Task: estimate the PBEsol + Landauer transport result for S substituting for Si at the (112)[1-10] symmetric tilt grain boundary in C11b MoSi2 (2.44 solute atoms per nm²) (remark: the same calculation in r2SCAN missed its lab check on pure metals' clean boundaries; the functionals differ widely on the added resistance; may not be converged; sensitive to the cell, as the crystal has few channels).
Answer: specific resistance added to the clean boundary's -1.3 fΩ m², specific resistance 12.4 fΩ m², mean electron reflection probability 64.2 % and Landauer conductance per area 0.05167 ×10¹⁵ S/m²

Task: estimate the PBEsol at r2SCAN's lattice result for the N_O–N_O center in cuprite (Cu₂O) (charge -1, D2d symmetry, local vibrational mode: the highest of 3, 2-fold degenerate) (remark: its lab check passed, but had no case like this).
Answer: harmonic wavenumber 695 cm-1

Task: estimate the rev-vdW-DF2 result for cyclo[C(CHC)CH(O)CHCCHCH]* on Ru(101̄1) (remark: this method missed its lab check).
Answer: formation energy (against CH4(g), H2O(g) and H2(g)) 6.80 eV

Task: estimate the collision theory for hard spheres 5 Å across result for the gas-phase abstraction NbBr5 + SiCl3 → NbBr4 + SiBrCl3 (remark: not checked against measurements; no saddle was found, and the real rate may be far lower).
Answer: log10 of an upper bound on the rate constant in cm³ molecule⁻¹ s⁻¹ (100 °C, high-pressure limit) -9.7, log10 of an upper bound on the rate constant in cm³ molecule⁻¹ s⁻¹ (200 °C, high-pressure limit) -9.6, log10 of an upper bound on the rate constant in cm³ molecule⁻¹ s⁻¹ (300 °C, high-pressure limit) -9.6 and log10 of an upper bound on the rate constant in cm³ molecule⁻¹ s⁻¹ (400 °C, high-pressure limit) -9.5

Task: estimate the DD-RSH-CAM result for a Kᵢ center in diamond-cubic Ge.
Answer: distance from the K atom to its nearest neighbour, Ge (charge +1) 2.66 Å

Task: estimate the HSE06 on r2SCAN geometries result for an O atom (bonded to 3 In and 1 Zn; 2.53 Å from the defect) at interstitial H (charge +1; as a hydroxyl; nearest metals Zn at 2.2 Å, Ga at 2.4 Å, In at 2.5 Å, In at 2.8 Å and In at 2.9 Å) in amorphous InGaZnO_x (In/Ga/Zn molar ratio 5/1/3) (remark: such values missed their lab check; a learned potential made the glass).
Answer: quadrupole coupling C_Q of ¹⁷O 2.44 MHz

Task: estimate the LAK on r2SCAN geometries result for an O atom (neighbours Ga at 1.84 Å (which has 3 O), Ga at 1.89 Å (4 O), In at 2.19 Å (5 O); 2.79 Å from the defect) at an O vacancy (charge +1; the missing O was bonded to 1 In, 1 Ga and 2 Zn; nearest metals Ga at 1.8 Å, In at 2.1 Å, Zn at 2.3 Å, Zn at 2.5 Å and In at 3.6 Å) in InGaZnO₄ (amorphous, quench rate = 270 K/ps) (remark: a learned potential made the glass; this form is never the stable one in HSE06).
Answer: net s spin on the atom (in its PAW sphere) 0.007 electrons and net p spin on the atom (in its PAW sphere) 0.048 electrons

Task: estimate the PBEsol on r2SCAN geometries result for Na interstitial in carbon-doped oxide (SiCOH) with CH3:Si = 2:3 (charge state q = 0, arithmetic mean over cells) (remark: not checked against measurements; the glass is a bond-switching model; charge or spin leaves the guest in some cells).
Answer: barrier to migrate 10 Å from its lowest site 0.38 eV

Q: What does r2SCAN+rVV10 give for the reaction C5HF6O2* + H2 → Hhfac + H* at a full inhibitor layer of hexafluoroacetylacetone (enol) (bound by Hhfac + OH* → C5HO2F6* + H2O; 0.7 per nm²) on methylated a-SiO₂ slab modeling SiOCH, bearing 2.8 Si-CH₃ groups and 1.4 OH groups per nm² (1.45 nm² surface unit cell) (remark: this method missed its lab check on layers' densities and losses; one patch of a glass that a learned potential made; the slab may have a lower form)?
A: The activation barrier (from the adsorbed state) is 1.65 eV, the transition-state energy (relative to the separated reactants) is 1.61 eV, the reaction energy (from the separated reactants to the adsorbed products) is 0.37 eV, the reaction energy (from the separated reactants to the separated products) is 0.98 eV and the desorption energy of the gaseous product is 0.61 eV.

Q: What does r2SCAN+rVV10 give for the reaction Si-H* + B2H6 → Si-B2H5* + H2 (ligand exchange on a hydrogen-ended surface) on Si(100)-(2×1), with one H on each dimer atom (1.18 nm² cell) (remark: not checked against measurements; other bonds change too)?
A: The reaction energy (from the separated reactants to the separated products) is 0.01 eV, the reaction energy (from the separated reactants to the adsorbed products, before desorption) is -0.02 eV and the desorption energy of the gaseous product is 0.03 eV.

Task: estimate the DFT-r2SCAN result for F on O's site in amorphous Ga-Zn oxide (Ga:Zn = 2:1) (charge +1, as a fluoride ion, with F bonded to Ga at 1.91 Å, Ga at 1.94 Å) (remark: a learned potential made the glass).
Answer: highest harmonic wavenumber of the defect's atoms, with the host held 396 cm-1 and Bader charge of that F -0.77 e

Q: What does binary-encounter-Bethe (BEB) theory on Hartree-Fock orbitals with an ωB97M-V threshold give for gaseous CF3O (name: trifluoromethoxy radical) (remark: not checked against measurements)?
A: The electron-impact ionization rate coefficient (Maxwellian electrons, kT = 2 eV) is 5.5e-18 m³/s, the electron-impact ionization rate coefficient (Maxwellian electrons, kT = 3 eV) is 1.1e-16 m³/s, the electron-impact ionization rate coefficient (Maxwellian electrons, kT = 5 eV) is 1.6e-15 m³/s and the electron-impact ionization rate coefficient (Maxwellian electrons, kT = 10 eV) is 1.6e-14 m³/s.